Calculated properties

* SiF2 adsorbate on the clean (110) surface of tungsten, 0.88 intact molecules per nm²: vdW-DF2 (remark: the same calculation in r2SCAN+rVV10 missed its lab check) E_slab+ads − E_slab − E_ads,free -1.67 eV
* Zn-Hf co-doped wurtzite AlN with 16.7% Zn and 16.7% Hf on the cation sites, (0001) layer biaxially strained by +1%, one Al32Zn8Hf8N48 quasirandom cell, no configurational averaging: r2SCAN+rVV10 cell volume per cation 22.83 Å^3, lattice constant ratio (c/a) 1.542, mean u parameter 0.3912, (σxx + σyy)/2 with z along the plane normal, tensile positive 3.4 GPa
* amorphous SiO2 with 4.1 OH per nm², reaction O-H* + WCl5 → O-WCl4* + HCl at a full inhibitor layer of (dimethylamino)trimethylsilane (bound by SiMe3(NMe2) + H* → SiC3H9* + C2H7N; 2.8 per nm²), less one molecule per cell,, 1.45 nm² cell: rev-vdW-DF2//r2SCAN+rVV10 (remark: not checked against measurements; one patch of a glass that a learned potential made; the slab has a lower form) E(adsorbed products) − E(separated reactants) -0.27 eV, reaction energy from the separated reactants to the separated products 0.24 eV
* AlH(N(CH3)2)2 adsorbed on Al/Rh-terminated RhAl(110): rev-vdW-DF2 (remark: this method missed its lab check on binding energies) adsorption Gibbs free energy ΔG_ads(T, p) at T = 200 °C and p = 10 Pa, harmonic approximation -1.81 eV, adsorption Gibbs free energy ΔG_ads(T, p) at T = 300 °C and p = 10 Pa, harmonic approximation -1.50 eV, adsorption Gibbs free energy ΔG_ads(T, p) at T = 400 °C and p = 10 Pa, harmonic approximation -1.19 eV